DFT results

| Formula | Case | Method | Result |
|---|---|---|---|
| [Ti(C7H4O3)(OH)4]2− in water | octahedral, singlet, ligand bound by 1 carboxyl O and 1 phenolic O; ligand, in any protonation state: salicylate | B3LYP-D4/C-PCM with no outer waters | O–H distance for the bond involving the most positive hydrogen atom 0.968 Å; zero-point energy correction 385.7 kJ mol⁻¹; coordination number of the Ti center 6 |
| aqueous [TiO(C2H5NO2)2(H2O)3]²⁺ ion | distorted octahedral, singlet, ligand bound by 2 carboxyl O, protonated at amine N ×2; ligand, in any protonation state: glycinate | B3LYP-D4/C-PCM with no outer waters | O–H distance for the bond involving the most positive hydrogen atom 0.971 Å; zero-point energy correction 644.4 kJ mol⁻¹; coordination number of the Ti center 6 |
| aqueous [VO(H2PO4)(H3PO4)(OH)(H2O)2]⁺ | distorted octahedral, singlet, ligand bound by 2 phosphoryl O, protonated at phosphoryl O ×5; ligand, in any protonation state: phosphate | B3LYP-D4/C-PCM with no outer waters | O–H distance for the bond involving the most positive hydrogen atom 0.975 Å; zero-point energy correction 409.2 kJ mol⁻¹; coordination number of the V center 6 |
| [Pt(NH2OH)(OH)(H2O)2]⁺ dissolved in water | square planar, singlet, ligand bound by 1 amine N, protonated at O on N; ligand, in any protonation state: hydroxylamine | B3LYP-D4/C-PCM with no outer waters | O–H distance for the bond involving the most positive hydrogen atom 0.974 Å; zero-point energy correction 285.4 kJ mol⁻¹; coordination number of the Pt center 4 |
| [TaO(C2H4NO2)(OH)4]2− in water | distorted octahedral, singlet, ligand bound by 1 amine N; ligand, in any protonation state: glycinate | B3LYP-D4/C-PCM with no outer waters | O–H distance for the bond involving the most positive hydrogen atom 0.967 Å; zero-point energy correction 322.8 kJ mol⁻¹; coordination number of the Ta center 6 |
| aqueous [Ce(C6H12NO4)(H2O)4]²⁺ | distorted dodecahedral, doublet, ligand bound by 2 alcohol OH, 1 amine N and 1 carboxyl O, protonated at coordinated alcohol O ×2; ligand, in any protonation state: bicinate | B3LYP-D4/C-PCM with no outer waters | O–H distance for the bond involving the most positive hydrogen atom 0.971 Å; zero-point energy correction 754.6 kJ mol⁻¹; coordination number of the Ce center 8 |